First-principles data

r2SCAN gives orthorhombic La2BiInO7 [No. 74] a bulk modulus of 151 GPa. r2SCAN predicts that Tm3FeSi3 [C2/m] has a bulk modulus of 100 GPa. r²SCAN+rVV10 gives orthorhombic Cs2Bi2MnS5 [No. 62] a bulk modulus of 33 GPa. r2SCAN gives tetragonal HfTiMoNi [No. 99] a bulk modulus of 164 GPa. r2SCAN predicts that hexagonal YMgPt2P2 [No. 194] has a bulk modulus of 123 GPa. r2SCAN gives orthorhombic CaLaRhPt [No. 38] a bulk modulus of 76 GPa. r2SCAN predicts that monoclinic UCo2Ge2 [No. 12] has a bulk modulus of 128 GPa. r2SCAN predicts that O3-NaScO2 has a bulk modulus of 115 GPa. r2SCAN gives hexagonal MgTa2N3 [No. 193] a bulk modulus of 295 GPa. r2SCAN predicts that TiWP2 [Imm2] has a bulk modulus of 197 GPa. r2SCAN gives orthorhombic Ca3MgPt3 [No. 63] a bulk modulus of 72 GPa. r²SCAN+rVV10 gives C20H28CuN10O8 [P-1] a bulk modulus of 17 GPa.